DFT results

Formula & Case & Theory & Remark & Binding energy (positive if bound) relative to interstitial H 6.9 Å into the amorphous InGaZn4O7 (Fermi level at mid-gap of amorphous InGaZn4O7) [eV] \\
\hline
substitutional N on an O site with added H near the amorphous Al$_{2}$O$_{3}$/amorphous InGaZn$_{4}$O$_{7}$ interface & 0.3 Å from interface 1 on the amorphous Al$_{2}$O$_{3}$ side & HSE06 & one site in one model; includes a wider rearrangement of the stack; not checked against measurements & 0.32 \\